{"compound": "OH-terminated amorphous SiO2 (4.1 OH nm⁻²)", "system": "reaction O-H* + Hf(MeCp)2Me(OMe) → O-Hf(MeCp)2Me* + MeOH (Hf(MeCp)2Me(OMe) = methoxo(methyl)bis(methylcyclopentadienyl)hafnium) at a full inhibitor layer of (dimethylamino)trimethylsilane (bound by SiMe3(NMe2) + H* → SiC3H9* + C2H7N; 2.8 per nm²), less one molecule per cell,, in-plane cell area 1.45 nm²", "method": "ωB97M-V//r2SCAN+rVV10", "remark": "not checked against measurements; an unconfirmed saddle; one patch of a glass that a learned potential made; the slab has a lower form", "apparent barrier (transition state vs. separated reactants) [eV]": -0.44, "surface reaction barrier starting from the adsorbed state [eV]": 0.70, "increase in TS energy caused by the inhibitor, relative to the uninhibited surface, each at its best site [eV]": 0.48}
{"compound": "a-Si3N4 slab terminated by NH2 (4.3 nm⁻²) and NH (4.3 nm⁻²)", "system": "reaction [C4H7O2]* + MoCl5 → Cl* + [C4H7O2]MoCl4 at a full inhibitor layer of butanoic acid (bound by nPrCOOH + NH2* → C4H7O2* + NH3; 4.3 per nm²), less one molecule per cell,, in-plane cell area 1.16 nm²", "method": "optB88-vdW//r2SCAN+rVV10", "remark": "not checked against measurements; an unconfirmed saddle; its edge-sharing tetrahedra may be unusually reactive; one patch of a glass that a learned potential made; the slab has a lower form", "apparent barrier (transition state vs. separated reactants) [eV]": 1.00, "surface reaction barrier starting from the adsorbed state [eV]": 2.10}